| crystal | system | theory | remark | result |
|---|---|---|---|---|
| Si_C near the interface of SiO$_{2}$ with the polar (0001) and (000-1) faces of 4H-SiC | 4H-SiC(000$\bar{1}$) C face against SiO$_{2}$, interface 2, 0.4 Å into the 4H-SiC, 4 Si nearest neighbours | HISS | one site in one model; one charge is only metastable; includes a wider rearrangement of the stack; the same calculation in HSE06 missed its lab check | +2/+1 CTL referenced to the 4H-SiC VBM -1.02 eV |
| interstitial H near the interface of Al2O3 on 4H-SiC(0001) | 4.8 Å into the 4H-SiC from interface 2, the C face, (000-1), of 4H-SiC against Al2O3, bonded to 1 C + 1 Si at charge +1, bonded to 3 Si at charge -1 | r2SCAN meta-GGA | one site in one model; a metastable level in HSE06; the same calculation in HSE06 missed its lab check | +1/0 CTL referenced to the 4H-SiC VBM 1.91 eV; 0/-1 CTL referenced to the 4H-SiC VBM 0.80 eV |